At the DFT-PBE level, KMoF6 (P42/mcm) shows a calculated density of 2.90 g/cm³, an E_hull (compound itself excluded from the hull) of -57 meV/atom and a cohesion energy of 4.45 eV atom⁻¹.

At the DFT-r2SCAN level, CsPt3Tl (Cmcm, orthorhombic) shows a formation enthalpy of -0.12 eV atom⁻¹.

According to DFT-r2SCAN, Hg3Ga6S11 (P1, triclinic) has a calculated band gap of 1.37 eV.

At the r2SCAN+rVV10 level, KNa3TeO5 (C2/m, monoclinic) shows a mean atomic volume of 14.7 A^3/atom.